Simulation summary

CaRh2GaGe (No. 129), (100)-oriented surface, 6.2 Å thick film by r²SCAN → workfunction 4.14 eV
PtSe4, Pd_Pt in a sheet, 1 in every 4 substituted by r²SCAN → workfunction 5.16 eV
Rh2AgSn2, (100)-oriented film, about 11 Å thick, orientation given in the ordered crystal's axes, with cobalt in place of the outermost rhodium by r²SCAN (remark: doubtful) → workfunction 4.58 eV
Y3PdZn2 (P4/mmm), (110) surface, 7.5 Å film by SG4 → workfunction 3.32 eV
V4Cr5 (No. 139), (110)-oriented surface, 18.3 Å thick film by HSE → workfunction 4.94 eV
Mg4AgGa5 (No. 123), (110)-oriented surface, 4.2 Å thick film by r2SCAN+SOC → workfunction 3.70 eV
LaNi4Zn2 (No. 139), (100)-oriented surface, 9.3 Å thick film by HSE03 → workfunction 3.85 eV
Nb2CSb (No. 166), (11-20)-oriented surface, 9.8 Å thick film by r²SCAN → workfunction 4.03 eV